compound; space group; method; result
SrRuZn3; C2/m; DFT (r2SCAN); formation energy -0.16 eV per atom
trigonal V4Si2CN; #164; DFT (r2SCAN); highest NQR line (N) 0.033 MHz